Computed values

- monoclinic In2SbSe5 (P2/c): r²SCAN+rVV10 density 5.72 g/cm³, energy above competing phases 29 meV/atom, cohesive energy 3.19 eV/atom, states at Fermi level 0.03 per eV per atom